First-principles data

Au5Pt3 (space group P4/mmm) by PBEsol -> C33 242.0 GPa, C44 54.35 GPa, Poisson's ratio from the Hill-averaged bulk and shear moduli 0.414, isotropic aggregate VP 3.634 km/s, vt (polycrystal) 1.395 km/s, elastic Debye temperature θD 186.1 K